According to GGA-PBEsol, AgNi2IO6 in R3 (-1% biaxial strain in the (0001) plane) (remark: not the ground state) has a volume per atom of 11.3 Å³ per atom. At the GGA-PBEsol level, PdAuIn in I4mm (-1.5% axial strain in the [001] direction) shows a volume per atom of 17.2 Å³ per atom. According to AM05, Sc$_3$PtCu$_2$Al$_3$ in P$\bar{6}$2m has a volume per atom of 16.7 Å³ per atom. According to GGA-PBEsol, Si4CSn2Ge in P1 (Cm order with 67% unlike pairs) has a volume per atom of 20.5 Å³ per atom.